DFT results

When Hf(CH$_{3}$O) adsorbed on HfN(100) exposing both Hf and N atoms is calculated with optB88-vdW//rev-vdW-DF2 (remark: the same calculation in rev-vdW-DF2 missed its lab check), the formation energy taking Hf(s), CH$_{4}$(g), H$_{2}$O(g) and H$_{2}$(g) as the reference states is 0.48 eV.
We ran DFT-r2SCAN on the arsenic vacancy near the interface between Al$_{2}$O$_{3}$ and Ga-terminated GaAs(001) (7.6 Å into the GaAs from interface 1, the upper cation-terminated (001) face of GaAs against Al2O3, at a site bonded to 4 Ga, Fermi level at the VBM of GaAs, against grey As) (remark: one site in one model; not checked against measurements) and found that its E^f (q = +3) is 3.92 eV, its E^f (q = +2) is 3.70 eV, its E^f (q = +1) is 3.20 eV, its E^f (q = 0) is 3.66 eV and its E^f (q = -1) is 4.07 eV.
We ran DFT-r2SCAN on interstitial H near the HfO$_{2}$/In-terminated InAs(001) interface (6.2 Å into the InAs from interface 1, the upper cation-terminated (001) face of InAs against HfO2, bonded to 1 As at charge +1, bonded to 1 In at charge -1, Fermi level at the VBM of InAs, against H2 molecules) (remark: one site in one model; its depth differs with its charge; not checked against measurements) and found that its E^f (q = -1) is 1.94 eV.
We ran r2SCAN+rVV10//rev-vdW-DF2 on SiH$_{3}$SiH$_{2}$ adsorbate on Ir(111) with a preadsorbed Me-amd density of 2.5 nm⁻² (1.61 nm² cell, Me-amd: N,N'-dimethylacetamidinate) (remark: the same calculation in rev-vdW-DF2 missed its lab check on clean surfaces; a bond is so stretched that an adsorbate may be little more than its pieces) and found that its E$_{form}$ using SiH$_{4}$ gas and H$_{2}$ gas as references is -2.26 eV.
We ran r2SCAN+rVV10//rev-vdW-DF2 on Ni(CH2CHCH2)Cp adsorbed on Al/Ni-terminated NiAl(110) precovered with 4.3 C2H5 per nm² (surface cell area 0.94 nm²) (remark: the same calculation in rev-vdW-DF2 missed its lab check on clean surfaces) and found that its ΔE$_{form}$ vs. gas-phase CpNi(CH2CHCH2) is -0.66 eV and its change in adsorption energy relative to the clean surface (positive = weaker binding) is 0.01 eV.
We ran DFT-r2SCAN on a Si vacancy near the interface of Si4O5N2 on Si(001) (3.4 Å into the Si from interface 1, at a site bonded to 4 Si, Fermi level at the VBM of Si, against Si) (remark: one site in one model; a nearby site is lower; a lower state of another sort isn't counted; not converged with the cell's size; not checked against measurements) and found that its E^f (q = -2) is 5.48 eV.
When SiH$_{2}$ on F-precovered (15.4 F/nm²) Ru/Si-terminated CsCl-type RuSi(110) (surface cell area 0.97 nm²) is calculated with rev-vdW-DF2 (remark: this method missed its lab check on clean surfaces; the surface itself rearranges; the layer rearranges into a lower form than its reference; the search may have missed a lower arrangement of the layer; may include a further rebuilding of the surface; the layer is metastable), the E$_{form}$ using SiH$_{4}$ gas and H$_{2}$ gas as references is 0.11 eV and the change in adsorption energy relative to the clean surface (positive = weaker binding) is 0.92 eV.
We ran rev-vdW-DF2 on CHOH(ads) on Rh(111) (1.9 CH3C5H4/nm² preadsorbed) (surface cell area 1.57 nm²) (remark: this method missed its lab check on clean surfaces) and found that its formation energy relative to CH$_{4}$(g), H$_{2}$O(g) and H$_{2}$(g) is 1.21 eV.